Calculated properties

LAK on r2SCAN geometries predicts that an O atom (bonded to 1 In and 2 Ga at 1.83 to 2.08 Å) in low-density amorphous InGaZnO4 (5.53 g/cm³) (quenched sample no. 8, free of defects) (remark: such values missed their lab check; a learned potential made the glass) has a ¹⁷O QCC (C_Q) of 4.34 MHz.